rhombohedral Rh$_4$Pt (R-3m, No. 166) / PBEsol / density 14.59 g/cm³ / mean distance to the nearest neighbour 2.661 Å / lattice constant a 2.692 Å / lattice constant c 33.01 Å / mean distance from the Pt site to its 12 nearest neighbours 2.720 Å
PdCu5 (P-62m) / r2SCAN / density 9.692 g/cm³ / mean distance to the nearest neighbour 2.557 Å / lattice constant a 4.466 Å / lattice constant c 4.206 Å / mean distance from the Pd site to its 12 nearest neighbours 2.590 Å
hexagonal MgSnSeTe (P6$_3$mc, No. 186) / r2SCAN+rVV10 / density 4.650 g/cm³ / mean distance to the nearest neighbour 2.742 Å / lattice constant a 4.220 Å / lattice constant c 16.19 Å / mean distance from the Mg site to its 3 nearest neighbours 2.539 Å
tetragonal VHg$_5$Ag$_2$ (I4/mmm, No. 139) / r2SCAN / density 13.12 g/cm³ / mean distance to the nearest neighbour 2.984 Å / lattice constant a 4.355 Å / lattice constant c 16.94 Å / mean distance from the Hg site to its 12 nearest neighbours 3.056 Å
cubic Pt$_2$In (Fm-3m, No. 225), under 15 GPa pressure / r2SCAN / density 15.69 g/cm³ / mean distance to the nearest neighbour 2.589 Å / shortest distance from Pt to another atom 2.589 Å
monoclinic CuNiCo$_2$O$_4$ (P2/m, No. 10) / r2SCAN / density 6.547 g/cm³ / mean distance to the nearest neighbour 1.845 Å / lattice constant a 4.892 Å / lattice constant b 2.804 Å / lattice constant c 5.856 Å / β of the conventional cell 106.2 °
TiWMo2Si2Ge6 (Imm2, No. 44) / r2SCAN / density 8.561 g/cm³ / mean distance to the nearest neighbour 2.658 Å / lattice constant a 4.666 Å / lattice constant b 9.329 Å / lattice constant c 8.160 Å / mean distance from the Ti site to its 10 nearest neighbours 2.691 Å
TiMnAg6 (P4/mmm) / r2SCAN / density 8.976 g/cm³ / mean distance to the nearest neighbour 2.897 Å / lattice constant a 4.104 Å / lattice constant c 8.236 Å / mean distance from the Ag site to its 12 nearest neighbours 2.905 Å
hexagonal Zr$_5$As$_4$ (P6$_3$/mcm, No. 193) / r2SCAN / density 7.390 g/cm³ / mean distance to the nearest neighbour 2.745 Å / lattice constant a 8.284 Å / lattice constant c 5.716 Å / mean distance from the As site to its first shell of neighbours 2.876 Å
trigonal BeCd$_5$S$_6$ (P3m1, No. 156) / HSE06 / density 4.450 g/cm³ / mean distance to the nearest neighbour 2.439 Å / lattice constant a 4.046 Å / lattice constant c 20.09 Å / mean distance from the S site to its first shell of neighbours 2.489 Å
1T-lithium titanium disulfide / PBEsol / density 3.239 g/cm³ / mean distance to the nearest neighbour 2.464 Å / lattice constant a 3.383 Å / lattice constant c 6.154 Å / mean distance from the Ti site to its 6 nearest neighbours 2.442 Å; vs lab value: a = 3.455, c = 6.195 Å
rhombohedral ZnGa$_2$Se$_4$ (zinc gallium selenide) (R3m, No. 160) / r2SCAN+D3(BJ) / density 5.362 g/cm³ / mean distance to the nearest neighbour 2.433 Å / lattice constant a 3.849 Å / lattice constant c 37.70 Å / mean distance from the Ga site to its first shell of neighbours 2.542 Å; vs lab value: ZnGa2Se4 (defect chalcopyrite, I-4): density = 5.21 g/cm³ (structure type marked uncertain)
MgAlInPbO6 (R3) / HSE06 / density 6.908 g/cm³ / mean distance to the nearest neighbour 1.990 Å / lattice constant a 5.262 Å / lattice constant c 14.11 Å / mean distance from the Pb site to its 6 nearest neighbours 2.167 Å
hexagonal Ta$_2$Ir$_3$Co$_3$ (P-6m2, No. 187) / r2SCAN / density 17.10 g/cm³ / mean distance to the nearest neighbour 2.631 Å / lattice constant a 5.412 Å / lattice constant c 4.271 Å / mean distance from the Ta site to its 12 nearest neighbours 2.689 Å
tetragonal V$_5$Mn$_4$Cu (P4/mmm, No. 123) / r2SCAN / density 7.541 g/cm³ / mean distance to the nearest neighbour 2.470 Å / lattice constant a 2.867 Å / lattice constant c 14.41 Å / mean distance from the V site to its first shell of neighbours 2.618 Å
tetragonal V$_2$RhPd (P4/mmm, No. 123) / r2SCAN / density 9.468 g/cm³ / mean distance to the nearest neighbour 2.646 Å / lattice constant a 2.686 Å / lattice constant c 7.563 Å / mean distance from the Pd site to its 12 nearest neighbours 2.715 Å
alpha-quartz SiO2 (P3121) / r2SCAN / density 2.630 g/cm³ / mean distance to the nearest neighbour 1.613 Å / lattice constant a 4.923 Å / lattice constant c 5.421 Å / shortest distance from Si to another atom 1.613 Å; vs lab value: density = 2.65 g/cm³ (α-quartz (low quartz)), a = 4.914, c = 5.406 Å (α-quartz, 300 K)
SrLaAsSe (P2/m) / HSE06 / density 5.217 g/cm³ / mean distance to the nearest neighbour 3.070 Å
orthorhombic MnCu$_2$ (Cmcm, No. 63) / r2SCAN / density 8.017 g/cm³ / mean distance to the nearest neighbour 2.529 Å / lattice constant b 4.332 Å / lattice constant c 4.312 Å
tetragonal BaLi$_2$GeS$_4$ (P-42c, No. 112) / PBEsol / density 3.157 g/cm³ / mean distance to the nearest neighbour 2.414 Å / lattice constant a 6.369 Å / lattice constant c 9.131 Å; vs lab value: BaLi2GeS4 (tetragonal, I-42m): density = 3.303 g/cm³ (calculated from X-ray cell)
orthorhombic Nb$_2$MoVS$_8$ (Pmm2, No. 25) / r2SCAN+D3(BJ) / density 4.368 g/cm³ / mean distance to the nearest neighbour 2.410 Å / lattice constant a 3.266 Å / lattice constant b 12.14 Å / lattice constant c 5.648 Å / mean distance from the Mo site to its 6 nearest neighbours 2.417 Å
triclinic PdSe$_5$SF$_2$ (P1, No. 1) / r2SCAN+rVV10 / density 4.850 g/cm³ / mean distance to the nearest neighbour 2.174 Å / lattice constant a 4.308 Å / lattice constant b 6.981 Å / lattice constant c 7.561 Å / mean distance from the Pd site to its 2 nearest neighbours 1.971 Å
tetragonal ordered AlP$_{0.4}$As$_{0.2}$Sb$_{0.4}$ (I-4m2, No. 119) / r2SCAN / density 3.521 g/cm³ / mean distance to the nearest neighbour 2.486 Å / lattice constant a 4.099 Å / lattice constant c 28.93 Å / mean distance from the Al site to its 4 nearest neighbours 2.512 Å
Sn5S6Te4 (P3m1) / r2SCAN+D3(BJ) / density 5.401 g/cm³ / mean distance to the nearest neighbour 2.696 Å / lattice constant a 3.832 Å / lattice constant c 31.34 Å / mean distance from the Sn site to its first shell of neighbours 2.627 Å
tetragonal scheelite lutetium niobate / HSE06 / density 7.697 g/cm³ / mean distance to the nearest neighbour 1.935 Å / lattice constant a 5.138 Å / lattice constant c 10.85 Å / mean distance from the Nb site to its 4 nearest neighbours 1.863 Å
Ni9ZnIn2 (P4/mmm) / PBEsol / density 9.513 g/cm³ / mean distance to the nearest neighbour 2.524 Å / lattice constant a 3.647 Å / lattice constant c 10.80 Å / mean distance from the In site to its 12 nearest neighbours 2.601 Å
tetragonal LaRu$_{12}$ (I4/mmm, No. 139) / r2SCAN / density 11.31 g/cm³ / mean distance to the nearest neighbour 2.580 Å / lattice constant a 8.884 Å / lattice constant c 5.028 Å / mean distance from the Ru site to its first shell of neighbours 2.712 Å
trigonal IrPt$_4$Ag$_3$ (P3m1, No. 156) / PBEsol / density 17.45 g/cm³ / mean distance to the nearest neighbour 2.748 Å / lattice constant a 2.756 Å / lattice constant c 18.75 Å / mean distance from the Pt site to its 12 nearest neighbours 2.784 Å
rhombohedral RbAgF$_6$ (R-3, No. 148) / HSE06 / density 3.803 g/cm³ / lattice constant a 7.782 Å / lattice constant c 7.676 Å
tetragonal CrZn (P4/mmm, No. 123) / PBEsol (remark: not the ground state; doubtful) / density 8.040 g/cm³ / mean distance to the nearest neighbour 2.446 Å / lattice constant a 2.446 Å / lattice constant c 4.050 Å / mean distance from the Cr site to its 12 nearest neighbours 2.591 Å
PtPdSe3S (P-1), P-1 order with 42% unlike pairs / r2SCAN+D3(BJ) / density 7.299 g/cm³ / mean distance to the nearest neighbour 2.445 Å / lattice constant a 6.032 Å / lattice constant b 7.279 Å / lattice constant c 7.281 Å
monoclinic Pd$_3$IrTe$_6$ (Cm, No. 8) / PBEsol / density 9.193 g/cm³ / mean distance to the nearest neighbour 2.645 Å / lattice constant a 6.938 Å / lattice constant b 4.006 Å / lattice constant c 16.77 Å / β of the conventional cell 98.17 °